Calculated properties

According to r2SCAN+rVV10, ZnAlNOF6 (Pnma) has a ρ_calc of 3.37 g/cm^3, a formation energy with respect to competing phases of -9 meV atom⁻¹ and a cohesion energy of 4.35 eV/atom.
According to DFT-r2SCAN, orthorhombic PaNbO5 (Pnma, no. 62) (non-spin-polarized) has a ρ_calc of 6.74 g/cm^3 and a cohesion energy of 7.24 eV/atom.